Calculated properties

GeSiO4 in C2221, (110) surface, 10.2 Å film / DFT-LDA / conduction band minimum below the vacuum level 4.29 eV